Calculated properties

r2SCAN+U predicts that SrCaCu(PO₄)₂ in P1̄, triclinic has a shear modulus of 37 GPa and a modulus of elasticity of 96 GPa. DFT (r2SCAN) predicts that the Hf-Ti-Al compound HfTiAl in P6₃/mmc, hexagonal has a shear modulus of 77 GPa and a modulus of elasticity of 191 GPa. r2SCAN+rVV10 gives CdIn2GeAs4 in I-4 a shear modulus of 29 GPa and a modulus of elasticity of 75 GPa. r2SCAN+rVV10 predicts that the magnesium beryllium telluride MgBeTe₂ in I4̄2d, tetragonal has a shear modulus of 23 GPa and a modulus of elasticity of 59 GPa. r2SCAN+rVV10 gives Ba2TeO5 in Pnma a shear modulus of 53 GPa and a modulus of elasticity of 135 GPa. DFT (PBEsol) gives the hafnium gallium oxide Hf₃GaO in Cmcm, orthorhombic a shear modulus of 73 GPa and a modulus of elasticity of 190 GPa. r2SCAN+U predicts that Sr2BiVO6 in Cmc21 has a shear modulus of 26 GPa and a modulus of elasticity of 68 GPa. r2SCAN+rVV10 predicts that the lithium bismuth tin telluride LiBiSnTe₃ in P3m1, trigonal has a shear modulus of 20 GPa and a modulus of elasticity of 50 GPa. DFT (r2SCAN) predicts that the Ti-Mo-Ga compound Ti₃MoGa₂ in P3̄m1, trigonal has a shear modulus of 79 GPa and a modulus of elasticity of 201 GPa. DFT (r2SCAN) gives the calcium ruthenium oxide Ca₆RuO₈ in Fm3̄m, cubic a shear modulus of 71 GPa and a modulus of elasticity of 176 GPa. DFT (r2SCAN) predicts that BaPt5Ge2 in Immm has a shear modulus of 57 GPa and a modulus of elasticity of 150 GPa. r2SCAN+rVV10 predicts that InAs₂Te in P4/mmm, tetragonal has a shear modulus of 34 GPa and a modulus of elasticity of 87 GPa. DFT (r2SCAN) gives CuGaTeS in Cc, monoclinic a shear modulus of 33 GPa and a modulus of elasticity of 85 GPa. DFT (r2SCAN) gives the tantalum niobium carbide TaNb₂C₂ in R3̄m, rhombohedral a shear modulus of 148 GPa and a modulus of elasticity of 373 GPa. DFT (r2SCAN) gives Fe11Si5 in Pm-3m a shear modulus of 106 GPa and a modulus of elasticity of 276 GPa. r2SCAN+rVV10 predicts that the lithium samarium telluride LiSmTe₂ in R3̄m, rhombohedral has a shear modulus of 21 GPa and a modulus of elasticity of 52 GPa. DFT (PBEsol) predicts that the magnesium vanadium rhodium boride Mg₂VRh₅B₂ in P4/mbm, tetragonal has a shear modulus of 98 GPa and a modulus of elasticity of 256 GPa. r2SCAN+rVV10 gives InAl3P4 in P-43m a shear modulus of 46 GPa and a modulus of elasticity of 116 GPa. In experiments on CaMoO4 (I41/a), the shear modulus is 39.84 GPa (293 K, Hill average from single-crystal elastic constants) and the Young's modulus is 103 GPa. r2SCAN+rVV10 predicts that scheelite-type CaMoO₄ in I4₁/a, tetragonal has a shear modulus of 43 GPa and a modulus of elasticity of 110 GPa. r2SCAN+rVV10 gives Zn₂SiO₄ phase III a shear modulus of 36 GPa and a modulus of elasticity of 95 GPa. DFT (r2SCAN) gives Zn2PN3 in Cmc21 a shear modulus of 105 GPa and a modulus of elasticity of 266 GPa. DFT (r2SCAN) predicts that antifluorite Li2Se in Fm-3m has a shear modulus of 29 GPa and a modulus of elasticity of 67 GPa. r2SCAN+rVV10 gives the niobium aluminum carbide Nb₅Al₂C₃ in R3̄m, rhombohedral a shear modulus of 137 GPa and a modulus of elasticity of 336 GPa. r2SCAN+rVV10 predicts that Zn₂SiSe₄ in I4̄, tetragonal has a shear modulus of 29 GPa and a modulus of elasticity of 74 GPa.